Task: estimate the r2SCAN+rVV10 result for the (001) surface of NdFe2Al in Pmma.
Answer: surface energy 1.09 J/m²

Q: What does r2SCAN+rVV10 give for the (100) surface plane of Pd$_3$AgBi in P2$_1$/m?
A: The surface energy is 1.30 J/m².

Q: What does r2SCAN+rVV10 give for the (201) surface plane of In$_5$Te$_3$ in Cmcm?
A: The surface energy is 0.32 J/m².

Task: estimate the r2SCAN result for the (021) surface plane of Co$_2$Be$_3$ in Cmcm.
Answer: surface energy 2.49 J/m²

Q: What does r2SCAN give for the (211) surface plane of Fe$_{13}$Ge$_3$ in Pm$\bar{3}$m?
A: The surface energy is 2.08 J/m².

Q: What does r2SCAN+rVV10 give for the (11$\bar{2}$8) surface plane of Ba$_2$Zn$_2$Sb$_2$O in P6$_3$/mmc?
A: The surface energy is 0.84 J/m².

Q: What does r2SCAN+rVV10 give for the (011) surface plane of TlIn$_2$GaTe$_4$ in I222 (remark: may be polar)?
A: The surface energy is 0.54 J/m².

Q: What does r2SCAN+rVV10 give for the (103) surface of Ag2HgSiSe4 in I-42m?
A: The surface energy is 0.43 J/m².

Q: What does r2SCAN give for the (01$\bar{1}$2) surface plane of ThZr$_2$Co$_9$ in R$\bar{3}$m?
A: The surface energy is 2.11 J/m².

Task: estimate the r2SCAN+rVV10 result for the (11$\bar{2}$2) surface plane of Na$_2$CdS$_2$ in P3m1.
Answer: surface energy 0.50 J/m²

Task: estimate the r2SCAN+rVV10 result for the (01$\bar{1}$2) surface plane of GeSb$_3$Se$_6$ in R3.
Answer: surface energy 0.22 J/m²

Task: estimate the r2SCAN result for the (212) surface plane of ScZnAl$_2$ in P4/mmm.
Answer: surface energy 1.54 J/m²

Task: estimate the r2SCAN result for the (110) surface of SrVSe3 in P21 (remark: perhaps lowered by a distortion).
Answer: surface energy 0.29 J/m²

Q: What does r2SCAN give for the (010) surface plane of Y$_2$CrSbO$_7$ in Imma (remark: may be polar)?
A: The surface energy is 1.50 J/m².

Task: estimate the r2SCAN result for the (112) surface plane of NbVP in Pnma.
Answer: surface energy 2.07 J/m²

Task: estimate the r2SCAN result for the (10$\bar{2}$) surface plane of Ti$_{11}$O$_{18}$ in P1.
Answer: surface energy 1.21 J/m²